Computed values

single-layer WSSe (Se side down) supported on Nb₂CS₂ / r2SCAN+rVV10 with HSE06 band edges (remark: this method failed a lab check: a barrier's change between two contacts, against spectra) / φBn 1.942 eV / φBp -0.012 eV
La₃TaO₇(110) with a MgAu(111) overlayer / r2SCAN+rVV10 with HSE06 band edges (remark: this method failed a lab check: a barrier's change between two metals on one substrate) / φBn 1.36 eV / φBp 3.57 eV
monoclinic Al₂O₃(100) with a TiAl₃(112) overlayer / r2SCAN+rVV10 with HSE06 band edges (remark: this method failed a lab check: a barrier's change between two metals on one substrate) / φBn 2.37 eV / φBp 4.27 eV
Rh₂O₃(001) with a SrTl(110) overlayer / r2SCAN+rVV10 with HSE06 band edges (remark: this method failed a lab check: a barrier's change between two metals on one substrate) / φBn 1.02 eV / φBp 1.54 eV
AlN(10-10) with a VNi₃ overlayer / r2SCAN with HSE06 band edges (remark: this method failed its lab check) / φBn 2.78 eV / φBp 2.82 eV
N-terminated diamond(001) with a NbRh₃ overlayer / r2SCAN with HSE06 band edges (remark: this method failed its lab check) / φBn 3.39 eV / φBp 1.91 eV
Pbam Y4C5(100) on F-43m CdSe(110) / r2SCAN+rVV10 with HSE06 band edges (remark: this method failed a lab check: a barrier's change between two metals on one substrate) / φBn -0.08 eV / φBp 1.47 eV
KDyS₂(10-14) with a TiAlN₂(110) [rock salt (100)] overlayer / r2SCAN+rVV10 with HSE06 band edges (remark: this method failed a lab check: a barrier's change between two metals on one substrate; 4f levels left out) / φBn 0.20 eV / φBp 2.96 eV
monolayer α-In2Se3 (tetrahedral In down) on TaC(100) / r2SCAN+rVV10 with HSE06 band edges (remark: this method failed a lab check: a barrier's change between two contacts, against spectra) / φBn -0.017 eV / φBp 1.554 eV
O-terminated diamond(001) with a Nb₂AlC overlayer / r2SCAN with HSE06 band edges (remark: this method failed its lab check) / φBn 3.51 eV / φBp 1.79 eV
Ag₃PSe₄(010) with an Y₂BiO₂(101) overlayer / r2SCAN+rVV10 with HSE06 band edges (remark: this method failed a lab check: a barrier's change between two metals on one substrate) / φBn 0.62 eV / φBp 0.70 eV
Im-3m V(100) on I-42m Cu2HgSiTe4(001) / r2SCAN+rVV10 with HSE06 band edges (remark: this method failed a lab check: a barrier's change between two metals on one substrate) / φBn 0.59 eV / φBp 0.10 eV
Pd(001)/PbWO₄(101) interface / r2SCAN+rVV10 with HSE06 band edges / φBn 2.36 eV
GaP(110) with a Ti₂AlC(0001) overlayer / r2SCAN+rVV10 with HSE06 band edges (remark: this method failed a lab check: a barrier's change between two metals on one substrate) / φBn 1.06 eV / φBp 1.15 eV
Ni3Sn4 on CdS(10-10) / r2SCAN with HSE06 band edges (remark: this method failed its lab check) / φBn 0.45 eV / φBp 1.72 eV
Ag₂BaGeS₄(110) with a TiSi₂(001) [Fddd] overlayer / r2SCAN+rVV10 with HSE06 band edges (remark: this method failed a lab check: a barrier's change between two metals on one substrate) / φBn 0.66 eV / φBp 0.97 eV
single-layer MoSi₂N₄ supported on Ru(10-11) / r2SCAN+rVV10 with HSE06 band edges (remark: this method failed a lab check: a barrier's change between two contacts, against spectra) / φBn 0.08 eV / φBp 2.297 eV
Fd-3m YNi2(111) on P63/mmc MoS2(0001) / r2SCAN+rVV10 with HSE06 band edges (remark: this method failed a lab check: a barrier's change between two metals on one substrate) / φBn 0.57 eV / φBp 0.88 eV
a-Hf₀.₈Ti₀.₂O₁.₄₅N₀.₃₆/3C-SiC interface / r2SCAN with hybrid band edges (remark: a learned potential made the glass; this method failed its lab check) / Ec(Hf₀.₈Ti₀.₂O₁.₄₅N₀.₃₆) - Ec(3C-SiC) 1.629 eV / Ev(3C-SiC) - Ev(Hf₀.₈Ti₀.₂O₁.₄₅N₀.₃₆) 0.621 eV
Ag(111)/WO₃(010) interface / r2SCAN+rVV10 with HSE06 band edges / φBn 0.13 eV
BeAu on AlGaN2(000-1) / r2SCAN with HSE06 band edges (remark: this method failed its lab check) / φBn 2.04 eV / φBp 2.14 eV
Si(110) with an Au₃Zn overlayer / r2SCAN with HSE06 band edges (remark: this method failed its lab check) / φBn 0.68 eV / φBp 0.44 eV
monolayer antimonene on Mg(0001) / r2SCAN+rVV10 with HSE06 band edges (remark: this method failed a lab check: a barrier's change between two contacts, against spectra) / φBn 0.684 eV / φBp 0.785 eV
ErSb on AlGaAs2(001) / r2SCAN with HSE06 band edges (remark: this method failed a lab check: a barrier's change between two contacts on one III–V crystal; this method failed a lab check: a barrier's change between two nitrides or other such compounds on Si or Ge; 4f levels left out) / φBn 0.44 eV / φBp 1.29 eV